compound & symmetry & system & theory & result \\
\hline
tetragonal Co$_5$FeGe$_2$ & P4/mmm & - & r²SCAN & density 9.04 g/cc; E$_{hull}$ (compound itself excluded from the hull) 15 meV/atom; atomization energy per atom 4.62 eV per atom; electronic DOS g(E$_F$) 0.38 per eV per atom \\
γ-CaP2O6 & Cc & - & r²SCAN & incompressibility 66 GPa \\
wurtzite BeSe & P63mc & (10-10) surface, against: CdTe & r²SCAN+rVV10 & IE (semilocal DFT) 6.11 eV; semilocal EA 2.47 eV \\
orthorhombic Ni$_3$Hf$_2$Si$_4$(021) surface & Cmce & spin polarisation off & r²SCAN & surface energy 2.02 J/m² \\